Formula & Symmetry & Case & Method & Remark & Result \\
\hline
a-In$_{2}$O$_{3}$ & - & reaction In-O + HBr → In-Br + H-O of one molecule with one In-O bond, for one 2.24 Å In–O linkage taken as typical, its attacked In having 6 bonds to O and its outgoing O bridging 4 In at 90°, 110° and 167° to the linkage & r2SCAN+rVV10 & this method missed its lab check on reaction energies; a learned potential made the glass; other bonds change too; the search is unsure in glasses with a metal; the molecule falls apart with no barrier; the energy may include a settling of the glass & overall reaction energy from the free gas molecule and guest-free glass to the product (negative if downhill) 1.54 eV \\
monolayer Pb$_{2}$STe in the SnS structure, Pb and S on top, Pb and Te at the bottom & - & geometry optimization started from a polar phase & r2SCAN+rVV10 & not checked against measurements; another form is lower than the polar one & smallest Pb-S separation for Pb atoms having 5 neighbors 2.68 Å; longest Pb–S bond length (5-fold coordinated Pb) 3.56 Å; smallest Pb-Te separation for Pb atoms having 5 neighbors 3.00 Å; longest Pb–Te bond length (5-fold coordinated Pb) 3.24 Å \\
tetragonal STO & #140 & $\mathrm{F_{O}}$–$\mathrm{Al_{Ti}}$ center, charge +1, spin 1/2, on the O site with 4 Sr and 2 Ti at a mean 2.49 Å, about C1 symmetry, nucleus: Sr with 11 O at 2.68 to 2.82 Å and 1 F at 2.94 Å, 2.72 Å from the atom with the most spin & DD-PBE0 on HSE06 geometries & some of the distortion may be the host's own & atomic spin population (Voronoi partitioning) -0.004 electrons \\
Al(Me-amd)I adsorbed on Al-terminated Ni2Al3(10-11) & - & Me-amd: N,N'-dimethylacetamidinate & RPBE//rev-vdW-DF2 & the same calculation in rev-vdW-DF2 missed its lab check & formation energy relative to Al(s), CH$_{4}$(g), NH$_{3}$(g), HI(g) and H$_{2}$(g) 2.39 eV \\
cubic cadmium telluride & - & $\mathrm{Pb_{Cd}}$ center, charge +2, atom: Te with 1 Pb at 2.92 Å and 3 Cd at 2.93 Å, 2.9 Å from the defect & r2SCAN & - & Te Bader charge q (ground state) -0.48 e \\
MoO$_{2}$I$_{2}$ on Mo(110) with 3.6 preadsorbed C$_{2}$H$_{5}$ per nm² & - & supercell area of 1.12 nm² & rev-vdW-DF2 & - & shortest bond between an Mo atom of the adsorbate and an Mo atom of the surface 2.48 Å; minimum adsorbate–surface I–Mo distance 2.93 Å; minimum adsorbate–surface O–Mo distance 2.05 Å; max. Mo-I bond length (adsorbate) 2.83 Å; max. Mo-O bond length (adsorbate) 2.12 Å \\
the gas-phase protolysis Ni(CH2CHCH2)Cp + HBr → NiCpBr + CH3CHCH2 & - & - & transition-state theory with Eckart tunneling on PBE0-D3(BJ)//ωB97X-D3(BJ) & the same calculation in ωB97M-V missed its lab check on rates; needs a change of spin, so may be far slower; another path, which needs no crossing of spins, may set the rate & log10(k$_{∞}$/cm³ molecule⁻¹ s⁻¹) at 100 °C on the triplet surface -19.9; log10(k$_{∞}$/cm³ molecule⁻¹ s⁻¹) at 200 °C on the triplet surface -18.1; log10(k$_{∞}$/cm³ molecule⁻¹ s⁻¹) at 300 °C on the triplet surface -17.0; log10(k$_{∞}$/cm³ molecule⁻¹ s⁻¹) at 400 °C on the triplet surface -16.1 \\
inverse spinel zinc orthostannate & #91 & $\mathrm{Pd_{Zn}}$ center, Wyckoff 4a site with 6 O neighbours, mean distance 2.13 Å, under the most favourable growth conditions, Δμ_Pd = -0.08 eV and Δμ_Zn = -2.18 eV relative to the elemental phases & r2SCAN with HSE06 band edges & not checked against measurements & formation energy in the +2 charge state with the Fermi level at the valence band maximum -3.06 eV; formation energy in the +1 charge state with the Fermi level at the valence band maximum -1.25 eV; formation energy in the 0 charge state with the Fermi level at the valence band maximum 1.55 eV; midgap formation energy 0.21 eV \\
Ti$_{2}$CN & #141 & interstitial Ni ($\mathrm{Ni_{i}}$) diffusion, ordered alloy & PBEsol on r2SCAN geometries & not checked against measurements & activation energy for migration in the [100] direction 1.32 eV; E$_{m}$ (3D) 1.52 eV; dissolution energy of Ni at the rate-limiting saddle point (reference: bulk nickel) 6.56 eV \\
Si$_{3}$N$_{4}$/GaN system (polar GaN orientations) & - & N vacancy (charge +1; 6.0 Å into the GaN from the interface at the N face (000-1) of GaN; nearest its centre are Ga at 1.9 Å, Ga at 2.0 Å and Ga at 2.0 Å) in a stack & PBEsol on HSE06 geometries & atoms' shifts narrowly missed their lab check; one small model of the interface & initial-state Ga 2p XPS shift produced by the defect at a single atomic site 1.9 Å from its center 0.95 eV; average initial-state Ga 2p BE shift due to the defect for 3 atoms 2.0 Å from its center 0.97 eV; defect-induced N 1s XPS binding energy shift in the initial-state approximation, averaged over the 3 atoms forming the lower-valued of 2 sets located 3.1 Å from the center of the defect 0.48 eV; defect-induced N 1s core-level binding energy shift (initial-state approximation, mean of 3 atoms at 3.1 Å from the defect centre, higher-valued of 2 groups there) 0.54 eV; initial-state Ga 2p XPS shift produced by the defect at a single atomic site 3.2 Å from its center 0.37 eV; average initial-state N 1s BE shift due to the defect for 6 atoms 3.2 Å from its center 0.48 eV \\
C-type yttria & - & $\mathrm{Ni_{Y}}$ center, 6-coordinate Y site, mean Y–O bond length 2.28 Å, spin-only moments 1 μB (charge 0) and 2 μB (charge -1) & HISS & the host also self-traps holes; such barriers missed their lab check, and real ones can be far lower & Marcus barrier for hole capture in charge state -1 0.01 eV \\
F-terminated Si$_{0.5}$Ge$_{0.5}$(100)-(2×1) with one F per dimer atom & - & etch step F2(g) → F (on a further Ge and a further Si) + F (on the site's neighbour Si), with the surface's Ge-Si parted (the first reaction of F2 near the Ge-Si dimer bond of (*Ge)(*Si)(*SiF)GeF), at a site with one Ge that starts bonded to F at 1.75, Si at 2.40, Si at 2.47 and Ge at 2.44 Å, 1.22 nm² cell & r2SCAN+rVV10 & one random arrangement of the alloy & shift in the cell's outward dipole moment in the adsorbed-product state, referenced to the surface before the step -0.01 e Å \\